According to Stillinger-Weber (force field), ordered ZnS0.5Te0.5 (P3m1) (at 1 GPa) has a cell volume per atom of 24.0 Å³ per atom.